Calculated properties

According to r2SCAN+U, LiCaUF₈ (I4̄, #82) has an average vibrational frequency of the lithium atoms of 374 cm⁻¹, an average vibrational frequency of the calcium atoms of 220 cm⁻¹, an average vibrational frequency of the uranium atoms of 138 cm⁻¹ and an average vibrational frequency of the fluorine atoms of 280 cm⁻¹.